Within r²SCAN+D3(BJ), Mg2GeSiO6 [R3] (+4.5% [11-20]/[0001] shear strain) is found to have a calculated energy gap of 5.1 eV.
hexagonal GeSb4Te7 [P-3m1] (+2% biaxial strain in the (0001) plane, other dimensions held) was studied in PBE0@PBE (remark: doubtful: the step to a band edge, which was taken from another method's bands, may not hold here), where its calculated energy gap equals 0.7 eV. Measurements on GeSb4Te7 (amorphous) find an optical gap of 0.5 eV (film, optical transmission).
BSbO4 [P6422] was studied in HSEsol, where its calculated energy gap equals 3.7 eV.
HfSnO4 [P-3m1] (-2% biaxial strain in the (0001) plane) was studied in GW (G₀W₀@PBE), where its calculated energy gap equals 4.2 eV.
Within DFT (PBE), Tl2OsCl3Br3 [Fmm2] (+3.6% (001) biaxial strain) is found to have a calculated energy gap of 0.0 eV.
CuInC2O6 [R-3] (at 3 GPa) was studied in HSE06 hybrid DFT, where its calculated energy gap equals 2.1 eV.
ordered Sn0.5Si0.5O2 [P2] was studied in DFT (PBE), where its calculated energy gap equals 2.2 eV.
Within GLLB-SC, BST 50/50 [I4mm] is found to have a calculated energy gap of 3.8 eV. As measured, Ba0.5Sr0.5TiO3 (alloy, Pm-3m) has an optical gap of 3.05 eV (film, spin-coated at 5500 rpm on Si(100), annealed 850 C, reflectance Tauc plot).